First-principles data

* beta-Ga2O3 [C2/m], C on O's site, charge +3, spin 1/2, on the O site with 3 Ga at a mean 1.91 Å, about C1 symmetry, nucleus: Ga with 5 O at 1.90 to 2.01 Å, 3.41 Å from the atom with the most spin: PBEsol on HSE06 geometries (remark: this charge is never the stable one; the isotropic part lacks core polarization) isotropic ⁶⁹Ga hyperfine coupling a 44.8 MHz, axial ⁶⁹Ga hyperfine coupling b (A∥ = a + 2b) 2.07 MHz
* wurtzite GaN [P63mc], interstitial Co, charge +2, spin 3/2, about C3v symmetry, nucleus: Ga with 4 N at 1.93 to 2.00 Å, 4.03 Å from the atom with the most spin, mean of 3 alike: r²SCAN on HSE06 geometries (remark: the isotropic part lacks core polarization; in a test radical the isotropic part was over 25% off the all-electron value) isotropic ⁶⁹Ga hyperfine coupling a 27.7 MHz, axial ⁶⁹Ga hyperfine coupling b (A∥ = a + 2b) 2.84 MHz